diamond-cubic Ge [Fd-3m], O interstitial paired with substitutional P, at the measured lattice, charge +1, Cs symmetry, local vibrational mode: the 2nd highest of 4 / r²SCAN / wave number within the harmonic approximation 445 1/cm / harmonic frequency calculated in the 64-atom host supercell with one k-point 442 1/cm / ¹⁸O-labelled mode wavenumber in the harmonic approximation (label replacing the ¹⁶O of the defect) 436 1/cm